Computed values

double perovskite Ba2CoReO6, neutral Co antisite on the Re site (Co_Re), 40-atom cell by GGA-PBEsol (remark: not the ground state) -> net spin magnetization integrated over the cell 12 μB, largest on-site spin moment 2.422 μB